Computed values

reaction Mo((CH3)3CN)(N(CH3)2)2* → Mo((CH3)3CN)(N(CH3)2)* + N(CH3)2* on Si-terminated Mo5Si3(110) by optB88-vdW//rev-vdW-DF2 (remark: the same calculation in rev-vdW-DF2 missed its lab check; the barrier may be too low, as DFT didn't follow the whole path) → E$_{TS}$ − E$_{IS}$, with the adsorbed reactant as initial state 0.05 eV
alpha-quartz GeO$_{2}$, Ge-site Nb by DFT-HSE06 (remark: less sure for a partly filled d or f shell; the host's gap may be too narrow; this method missed its lab check) → (+1/-1) level relative to the valence band maximum 5.05 eV, (+1/-1) level's depth below the conduction band minimum 0.53 eV